PBEsol on r²SCAN+rVV10 geometries run on Y in place of Hf at the 180° domain wall on (100) in polar orthorhombic (Pca21) HfO2, with the tetragonal pattern kept and the polar layers in register, charge -1, defect at (0.5, 0, 0.5) of the non-polar parent's cell, one defect per 51 Å² of wall (remark: not checked against measurements; uncorrected for its images' field, which can attract the wall) finished: defect energy offset between the two domains, magnitude = 0.000 eV
r²SCAN on r²SCAN+rVV10 geometries run on polar orthorhombic Pca2₁ HfO₂ with Al on an Hf site paired with a vacant O site at the 180° domain wall on (100), with the tetragonal pattern reversed and the polar layers in register, charge +1, defect at (0, 0, 0) and (-0.25, -0.25, -0.25) of the non-polar parent's cell, 3-fold O site, one defect per 51 Å² of wall (remark: not checked against measurements; the defect partly reverses its neighbours; uncorrected for its images' field, which can attract the wall; the defect changes its form as the wall passes) finished: defect energy offset between the two domains, magnitude = 0.003 eV
LDA on r²SCAN+rVV10 geometries run on polar orthorhombic Pca2₁ ZrO₂ with Y on an Zr site paired with a vacant O site at the 180° domain wall on (100), with the tetragonal pattern reversed and the polar layers in register, charge +1, defect at (0, 0, 0) and (-0.25, -0.25, 0.25) of the non-polar parent's cell, 3-fold O site, one defect per 51 Å² of wall (remark: not checked against measurements; uncorrected for its images' field, which can attract the wall) finished: defect energy offset between the two domains, magnitude = 0.007 eV
r²SCAN on r²SCAN+rVV10 geometries run on missing O atom at the (010) 180° domain wall of ferroelectric orthorhombic Hf₀.₅Zr₀.₅O₂ (space group Pca2₁), wall retaining the tetragonal pattern and polar-layer alignment, layer-by-layer cation order along [001], q = +2, defect at reduced coordinates (0.25, 0.75, 0.25) of the nonpolar parent structure, 3-fold oxygen site, 53 Å² of wall per defect (remark: not checked against measurements; uncorrected for its images' field, which can attract the wall) finished: defect energy offset between the two domains, magnitude = 0.013 eV
r²SCAN+rVV10 run on La in place of Hf paired with a vacancy of O at the 180° domain wall on (010) in polar orthorhombic (Pca21) HfO2, with the tetragonal pattern kept and the polar layers in register, charge +1, defect at (0, 0, 0) and (-0.25, -0.25, 0.25) of the non-polar parent's cell, 3-fold O site, one defect per 53 Å² of wall (remark: not checked against measurements; the defect's form is only metastable; uncorrected for its images' field, which can attract the wall) finished: defect energy offset between the two domains, magnitude = 0.495 eV